* NbW2MoSe8 (Pmm2, orthorhombic), -3.6% uniaxial deformation along [001], cell otherwise fixed: rev-vdW-DF2 (remark: doubtful: the average over energy may be far from the value at the Fermi level itself, and can even change the other way) average DOS within approximately ±0.4 eV of the Fermi level 0.283 states/eV per atom
* Ta5AlC6 (Pmmm, orthorhombic): r2SCAN+rVV10 average DOS within approximately ±0.4 eV of the Fermi level 0.261 states/eV per atom